Computed values

* a C dangling bond (backed by three Si) with added H near the interface of SiO2 on the polar faces of 4H-SiC (model 4), 0.9 Å into the 4H-SiC from interface 2, the C face, (000-1), of 4H-SiC against SiO2: HISS (remark: one site in one model; a lower structure may be missing; the same calculation in HSE06 missed its lab check) passivation reaction energy (negative if exothermic) exchanging atoms with H2 molecules (Fermi level at mid-gap of 4H-SiC) -2.21 eV
* near-interface N_O plus H in an a-HfO2/a-In3GaZn2O8 stack, 2.6 Å into the amorphous In3GaZn2O8 from interface 1: HISS (remark: one site in one model; includes a wider rearrangement of the stack; its depth differs with its charge; the passivant doesn't stay bonded at the defect; a nearby site is lower; a lower state of another sort isn't counted; not checked against measurements) passivation reaction energy (negative if exothermic) exchanging atoms with H2 molecules (Fermi level at mid-gap of amorphous In3GaZn2O8) -0.93 eV
* SiO2 on Si(001) (model 2), Si dangling bond (backed by three Si, a centre of the Pb family) with added H near the interface, 1.1 Å into the Si from interface 1: HISS (remark: one site in one model; a lower structure may be missing; the same calculation in HSE06 missed its lab check) passivation reaction energy (negative if exothermic) exchanging atoms with H2 molecules (Fermi level at mid-gap of Si) -1.15 eV
* O-deficient site (V_O) with added H close to the a-HfO2/a-SiO2 interface, 0.8 Å into the amorphous SiO2 from interface 1: HISS (remark: one site in one model; not checked against measurements) passivation reaction energy (negative if exothermic) exchanging atoms with H2 molecules (Fermi level at mid-gap of amorphous HfO2) -0.11 eV
* an O vacancy with added 2 H near the interface of Al2O3 on GaN(0001), 1.1 Å into the amorphous Al2O3 from interface 1, the Ga face, (0001), of GaN against Al2O3: HISS (remark: one site in one model; includes a wider rearrangement of the stack; a lower structure may be missing; not checked against measurements) passivation reaction energy (negative if exothermic) exchanging atoms with H2 molecules (Fermi level at mid-gap of GaN) -0.44 eV
* As on Si's site with added H near the interface of SiO2 on Si0.75Ge0.25(001) strained to Si, 3.5 Å into the Si0.75Ge0.25 from interface 1: r²SCAN (remark: one site in one model; the passivant doesn't stay bonded at the defect; its depth differs with its charge; not checked against measurements) passivation reaction energy (negative if exothermic) exchanging atoms with H2 molecules (Fermi level at mid-gap of Si0.75Ge0.25) 0.91 eV
* P on Si's site with added H near the interface of HfO2/SiO2 on Si(001), 7.2 Å into the Si from interface 1, the upper (001) face of Si against SiO2: r²SCAN (remark: one site in one model; the passivant doesn't stay bonded at the defect; not checked against measurements) passivation reaction energy (negative if exothermic) exchanging atoms with H2 molecules (Fermi level at mid-gap of Si) 1.15 eV
* an N vacancy with added H near the interface of Si3N4 on the polar faces of Al0.25Ga0.75N, 1.2 Å into the amorphous Si3N4 from interface 1, the metal face, (0001), of Al0.25Ga0.75N against Si3N4: HSE06 (remark: one site in one model; the passivant doesn't stay bonded at the defect; its depth differs with its charge; not checked against measurements) passivation reaction energy (negative if exothermic) exchanging atoms with H2 molecules (Fermi level at mid-gap of Al0.25Ga0.75N) -0.43 eV
* O-deficient site (V_O) with added H close to the a-HfO2/a-Al2O3 interface, 0.9 Å into the amorphous HfO2 from interface 1: r²SCAN (remark: one site in one model; the defect moves or rebonds away from this site; a lower structure may be missing; the passivant doesn't stay bonded at the defect; includes a wider rearrangement of the stack; not checked against measurements) passivation reaction energy (negative if exothermic) exchanging atoms with H2 molecules (Fermi level at mid-gap of amorphous HfO2) -0.02 eV
* near-interface Ga dangling bond (three N neighbours) with an extra H, Al2SiO5 on GaN(0001), 0.8 Å into the GaN from interface 1, the Ga face, (0001), of GaN against Al2SiO5: HSE06 (remark: one site in one model; a lower structure may be missing; not checked against measurements) passivation reaction energy (negative if exothermic) exchanging atoms with H2 molecules (Fermi level at mid-gap of GaN) 0.46 eV
* (Si2O)≡Si• + H near the interface of Hf0.5Zr0.5O2/SiO2 on Si(001), 0.5 Å into the Si from interface 4, the lower (001) face of Si against SiO2: HISS (remark: one site in one model; a lower structure may be missing; the same calculation in HSE06 missed its lab check) passivation reaction energy (negative if exothermic) exchanging atoms with H2 molecules (Fermi level at mid-gap of Si) -1.44 eV
* a Zn vacancy with added H near the interface of amorphous Al2O3 on ZnO(11-20), 2.3 Å into the ZnO from interface 1: r²SCAN (remark: one site in one model; not checked against measurements) passivation reaction energy (negative if exothermic) exchanging atoms with H2 molecules (Fermi level at mid-gap of ZnO) -2.61 eV
* Ga vacancy with added 2 H near the interface of Al2O3 on As-terminated In0.5Ga0.5As(001), 5.4 Å into the In0.5Ga0.5As from interface 1, the upper As-terminated (001) face of In0.5Ga0.5As against Al2O3: r²SCAN (remark: one site in one model; the defect moves or rebonds away from this site; not checked against measurements) passivation reaction energy (negative if exothermic) exchanging atoms with H2 molecules (Fermi level at mid-gap of In0.5Ga0.5As) -0.59 eV
* Si on Ga's site with added H near the interface of Si3N4 on the polar faces of GaN, 3.3 Å into the GaN from interface 1, the Ga face, (0001), of GaN against Si3N4: HISS (remark: one site in one model; the passivant doesn't stay bonded at the defect; not checked against measurements) passivation reaction energy (negative if exothermic) exchanging atoms with H2 molecules (Fermi level at mid-gap of GaN) 0.44 eV
* C on O's site with added H near the interface of amorphous Al2O3 on amorphous InGaZnO4, 1.2 Å into the amorphous InGaZnO4 from interface 1: r²SCAN (remark: one site in one model; includes a wider rearrangement of the stack; an unsure charge correction; its depth differs with its charge; the passivant doesn't stay bonded at the defect; not checked against measurements) passivation reaction energy (negative if exothermic) exchanging atoms with H2 molecules (Fermi level at mid-gap of amorphous InGaZnO4) -1.03 eV
* missing nitrogen atom with 2 added hydrogen atoms near the Si(001)/Si3N4 interface, 2.1 Å into the amorphous Si3N4 from interface 1: HISS (remark: one site in one model; the defect moves or rebonds away from this site; includes a wider rearrangement of the stack; not checked against measurements) passivation reaction energy (negative if exothermic) exchanging atoms with H2 molecules (Fermi level at mid-gap of Si) -0.93 eV
* N replacing one Si atom near the interface of the Si4O5N2/Si(001) stack after H addition, 2.1 Å into the Si from interface 1: HISS (remark: one site in one model; includes a wider rearrangement of the stack; the passivant doesn't stay bonded at the defect; not checked against measurements) passivation reaction energy (negative if exothermic) exchanging atoms with H2 molecules (Fermi level at mid-gap of Si) -0.87 eV
* H added to a regular As-As bond near the interface of Al2O3 on the As-terminated (001) face of GaAs, 1.0 Å into the GaAs from interface 1, the upper As-terminated (001) face of GaAs against Al2O3: r²SCAN (remark: one site in one model; not checked against measurements) passivation reaction energy (negative if exothermic) exchanging atoms with H2 molecules (Fermi level at mid-gap of GaAs) 0.22 eV
* Al on Ga's site with added H near the interface of amorphous Al2O3 on β-Ga2O3(-201), 7.0 Å into the β-Ga2O3 from interface 1: HSE06 (remark: one site in one model; its depth differs with its charge; not checked against measurements) passivation reaction energy (negative if exothermic) exchanging atoms with H2 molecules (Fermi level at mid-gap of β-Ga2O3) -0.96 eV
* O dangling bond (backed by one Al and one H) with added H near the interface of amorphous Al2O3 on monolayer WSe2, 1.9 Å into the amorphous Al2O3 from interface 2: HSE06+D3(BJ) (remark: one site in one model; includes a wider rearrangement of the stack; a lower structure may be missing; not checked against measurements) passivation reaction energy (negative if exothermic) exchanging atoms with H2 molecules (Fermi level at mid-gap of monolayer WSe2) -0.78 eV
* O-vacancy–H complex near the interface of non-crystalline Al2O3 on SnO(001), 1.1 Å into the amorphous Al2O3 from interface 1: HISS (remark: one site in one model; a nearby site is lower; a lower state of another sort isn't counted; not checked against measurements) passivation reaction energy (negative if exothermic) exchanging atoms with H2 molecules (Fermi level at mid-gap of SnO) -0.96 eV
* V_O–H pair near the SiO2/GaN heterointerface on the polar faces, 2.5 Å into the amorphous SiO2 from interface 1, the Ga face, (0001), of GaN against SiO2: r²SCAN (remark: one site in one model; the passivant doesn't stay bonded at the defect; not checked against measurements) passivation reaction energy (negative if exothermic) exchanging atoms with H2 molecules (Fermi level at mid-gap of GaN) -0.83 eV